Calculated properties

KAuCdS2 in P2/c; HSE06; electron effective mass: 0.41 m_e
Dy2O2Se in #164; HSE06; V/N: 17.4 A^3/atom
C11H24Cl6In2Te2 in P-1; rVV10; bulk modulus B: 11 GPa
LaCoH5 in Immm, at 8 GPa; r2SCAN; V/N: 8.1 A^3/atom
PdNiPtSi2 in #26, biaxial ε_∥ = +1.2%, (100) plane; r2SCAN+SOC; electronic DOS in a window of about ±0.2 eV centered on the Fermi energy: 0.157 states/eV per atom
VCu2 in #63; PBEsol; mass density: 8.182 g/cm3; average nearest-neighbor distance ⟨d_NN⟩: 2.513 Å; unit-cell parameter a: 7.608 Å; b-axis lattice constant: 4.532 Å; lattice constant c: 4.192 Å; mean Cu-site bond distance (CN = 10): 2.564 Å
Nb2Mn3Au in P63/mmc; PBEsol+SOC; electronic DOS in a window of about ±0.4 eV centered on the Fermi energy: 1.038 states/eV per atom
Rb2PdPtO4 in #38, ε_biax = +2.4% in the (100) plane, all other strains zero; PBEsol+DMFT; maximum PM-phase persistent d-shell moment: 0.061 Bohr magnetons; maximum equal-time d-shell moment: 0.906 Bohr magnetons; quasiparticle mass renormalisation: 1.007
CsHBr2 in #140; rSCAN (remark: doubtful: it includes the strain energy of another functional's geometry); heat of formation: -1.27 eV/atom
AuCuIn2Bi4 in #156, biaxial ε_∥ = -1%, (0001) plane; LDA; electronic DOS in a window of about ±0.2 eV centered on the Fermi energy: 0.474 states/eV per atom
diiron silicide (Fe2Si) in #164, +1.6% [0001] uniaxial strain; WC; electronic DOS in a window of about ±0.2 eV centered on the Fermi energy: 0.580 states/eV per atom; spin polarization near the Fermi level: 56.08 %; largest atomic spin magnetic moment: 2.530 Bohr magnetons
wurtzite CdS in P63mc, +0.5% uniaxial strain along [1-100]; r2SCAN; electron effective mass: 0.16 m_e; vs measured: unstrained CdS (P63mc): electron mass = 0.2 m_e (0 K)
CoPt3Ni2Si3 in Imm2, +0.5% uniaxial strain along [001]; PBEsol; V/N: 13.2 A^3/atom
Ca3MgGe6 in Pm; r2SCAN; electronic DOS in a window of about ±0.2 eV centered on the Fermi energy: 0.155 states/eV per atom
thallous selenide (Tl2Se) in #164, at the lattice parameters of In2Se; LDA (VWN); calculated VBM–CBM gap: 0.00 eV
alpha-lithium nitride, biaxial ε_∥ = -2%, (0001) plane; r2SCAN+D4; lowest zone-centre optic mode frequency (negative when imaginary): -96.32 cm⁻¹; one-third of the trace of the high-frequency dielectric tensor: 5.119; isotropically averaged refractive index n(λ → ∞): 2.263; vs measured: unstrained Li3N (P6/mmm): refractive index = 2.12 (at 589 nm)